DFT results

compound, space group, system, theory, remark, result
CsSi(P2O7)F, P21, holes, r²SCAN + SOC, "The holes are so heavy that they may hop rather than move in bands, which the calculation assumes", thermoelectric power (TEP) at 300 K with doping of 1e+18 per cubic centimetre 750 μV K⁻¹; thermoelectric power (TEP) at 300 K with doping of 1e+19 per cubic centimetre 552 μV K⁻¹; thermoelectric power (TEP) at 300 K with doping of 1e+20 per cubic centimetre 354 μV K⁻¹; thermoelectric power (TEP) at 300 K with doping of 1e+21 per cubic centimetre 158 μV K⁻¹
AgGaTe2, I-42d, -, r²SCAN+rVV10, -, average second-order on-site IFC of Ag atoms 54 N/m; average second-order on-site IFC of Ga atoms 124 N/m; average second-order on-site IFC of Te atoms 120 N/m
trigonal LiYbAlF6, #163, -, r²SCAN + SOC, "The undoped crystal's own electrons and holes change the coefficient by 10 μV/K or more up to 10²¹ per cm³ at 300 K, up to 10²¹ at 600 K and up to 10²¹ at 900 K, and the second set's often at heavier doping and lower temperature too. Those values, of which some even have their sign reversed, hang on the overlap, and on giving electrons and holes the same relaxation time. r2SCAN can close a real gap. HSE06 gives these bands a gap of 2.28 eV; The holes are so heavy that they may hop rather than move in bands, which the calculation assumes", equilibrium electron-hole pair density of the undoped crystal at 300 K 3.9e+20 cm⁻³; equilibrium electron-hole pair density of the undoped crystal at 600 K 6.1e+20 cm⁻³; equilibrium electron-hole pair density of the undoped crystal at 900 K 8.5e+20 cm⁻³
K2CrOF5, Cmcm, -, r²SCAN+U, -, average second-order on-site IFC of K atoms 35 N/m; average second-order on-site IFC of Cr atoms 677 N/m; average second-order on-site IFC of O atoms 281 N/m; average second-order on-site IFC of F atoms 127 N/m